Computed values

Within MACE-MPA-0+D3(BJ) (machine-learned potential), Al$_3$As$_2$InSb$_2$ (R3m) (remark: without LO-TO splitting) is found to have a highest Γ-point phonon frequency of 354 cm⁻¹. HfP$_2$Sc$_2$ (P4/mbm) was studied in DFT-PBEsol (remark: without LO-TO splitting), where its highest Γ-point phonon frequency equals 334 cm⁻¹. Within DFT-PBEsol, Cu$_3$Pd$_4$Sn$_2$ (C2/m) (remark: without LO-TO splitting) is found to have a highest Γ-point phonon frequency of 204 cm⁻¹. Ta$_4$W$_5$ (I4/mmm) was studied in PET-OMAD-S (machine-learned potential) (remark: without LO-TO splitting), where its highest Γ-point phonon frequency equals 185 cm⁻¹. Within DFT-PBEsol, Sc3Rh4Cu (R-3m) (remark: without LO-TO splitting) is found to have a highest Γ-point phonon frequency of 272 cm⁻¹. CaFeNiSi$_2$ (I-4m2) was studied in DFT-PBEsol (remark: without LO-TO splitting), where its highest Γ-point phonon frequency equals 400 cm⁻¹. Within DFT-PBEsol, Ba$_5$MgSr$_4$ (P4/mmm) (remark: without LO-TO splitting) is found to have a highest Γ-point phonon frequency of 162 cm⁻¹. Within DFT-PBEsol, GeNTi$_2$ (R-3m) (remark: without LO-TO splitting) is found to have a highest Γ-point phonon frequency of 620 cm⁻¹. Within PET-OMat-S (machine-learned potential), SrRuSn3 (I4mm) (remark: without LO-TO splitting) is found to have a highest Γ-point phonon frequency of 220 cm⁻¹. Ga$_3$Nb$_2$Pt (P6$_3$/mmc) was studied in PET-MAD-S 1.6 (machine-learned potential) (remark: without LO-TO splitting), where its highest Γ-point phonon frequency equals 320 cm⁻¹. Within DFT-PBEsol, AsSb$_4$Y$_5$ (I4/mmm) (remark: without LO-TO splitting) is found to have a highest Γ-point phonon frequency of 196 cm⁻¹. Within DFT-PBEsol, MgLaPd2 (R-3m) (remark: without LO-TO splitting) is found to have a highest Γ-point phonon frequency of 288 cm⁻¹.